{"compound": "MgCd₄S₃Se₂", "space_group": "R3m, rhombohedral", "method": "PBEsol", "bulk modulus K [GPa]": 56}
{"compound": "CrRu2", "space_group": "C2/m", "system": "(100) surface, 13.9 Å film", "method": "PBEsol", "electronic density of states near the Fermi level (within about 0.2 eV) [states/eV per atom]": 1.126}
{"compound": "Na4Ca2Ge2ICl11", "space_group": "P1", "system": "far pair", "method": "HSE06", "calculated largest gap near EF [eV]": 4.324, "calculated highest occupied to lowest unoccupied eigenvalue gap [eV]": 4.324, "defect–defect interaction energy (negative if attractive) [eV]": 0.134}
{"compound": "Mn₆CN₂", "space_group": "P3̄1m, trigonal", "system": "point defect Hᵢ⁰, pure-element reservoirs, 27-atom supercell", "method": "HSE06", "remark": "doubtful: it includes the strain energy of another functional's geometry", "formation energy E_f [eV]": 0.53}
{"compound": "MnRhTe", "system": "(110) surface slab, thickness ≈ 11 Å, indices referred to the ordered cell", "method": "PBEsol", "net magnetization [Bohr magnetons per atom]": 1.33}
{"compound": "Tl2VF6", "space_group": "Fm-3m", "method": "SCAN+rVV10", "remark": "doubtful: it includes the strain energy of another functional's geometry", "formation energy from the elements [eV per atom]": -2.64}
{"compound": "Nb4MoSSe9", "space_group": "R3m", "system": "Sb substituting for Se (site 8 of 9), 11.1% Sb", "method": "HSEsol", "remark": "doubtful", "net spin magnetisation per cell [μB]": 2.837}
{"compound": "Cs₄RhO₄", "space_group": "I4/m, tetragonal", "system": "(100) slab, t_film = 17.2 Å", "method": "HSE06", "remark": "not the ground state", "γ_surf [J m⁻²]": 0.29}
{"compound": "Pt₂PdGe", "space_group": "C2/m, monoclinic", "method": "HSE06", "calculated band gap [eV]": 0.00}
{"compound": "BaSr₄Ca", "space_group": "P4/mmm, tetragonal", "method": "PBEsol", "formation energy from the elements [eV per atom]": 0.01}
{"compound": "AlIn₂Si₃C₃N₃", "space_group": "P31m, trigonal", "method": "r2SCAN", "polycrystalline P-wave velocity [km/s]": 8.464, "aggregate shear-wave velocity VS [km/s]": 4.974, "θD^el [K]": 720.6}
{"compound": "Cs₂RbAsF₆", "space_group": "Fm3̄m, cubic", "system": "(110) slab, t_film = 13.3 Å", "method": "PBEsol", "CBM depth below vacuum [eV]": 1.16}